DFT results

With r2SCAN+rVV10, we obtain for K4HgAs2 in R-3m an ab-plane effective electron mass of 0.33 m_0 and an effective mass of electrons along the crystallographic c axis of 0.22 m_0. Calculations on PdSO3 in C2/m with r2SCAN+rVV10 yield a me* (14° from [100]) of 0.78 m_0, an electron effective mass along b of 0.99 m_0 and an electron effective mass me* at 14° from the (001) normal of 8.2 m_0. With r²SCAN, we obtain for Na3AsO3S in R3c an ab-plane effective electron mass of 0.48 m_0 and an effective mass of electrons along the crystallographic c axis of 0.38 m_0. With r2SCAN+rVV10, we obtain for C6H12Cl4Hg2N4 in Fddd an effective electron mass in the a direction of 0.60 m_0, an electron effective mass along b of 0.87 m_0 and an effective mass of electrons along the crystallographic c axis of 1.0 m_0. With r2SCAN+rVV10, we obtain for Sb2Te3 (antimony tritelluride) in C2/m an electron effective mass me* at 7° to [10−1] of 0.067 m_0, an electron effective mass along b of 0.94 m_0 and an electron effective mass me* at 14° to [101] of 1.3 m_0. With r2SCAN+rVV10, we obtain for Rb3Pr3ZrS8 in R-3m an ab-plane effective electron mass of 0.52 m_0 and an effective mass of electrons along the crystallographic c axis of 1.7 m_0. With r2SCAN+U, we obtain for CoNb2(P2O7)3 in P21/c an electron effective mass along b of 3.7 m_0, an electron effective mass me* at 15° from the (001) normal of 9.4 m_0 and a me* (15° from [100]) of 34 m_0. Calculations on RbMgCrCl6 in P312 with r2SCAN+U+rVV10 yield an ab-plane effective electron mass of 14 m_0 and an effective mass of electrons along the crystallographic c axis of 14 m_0.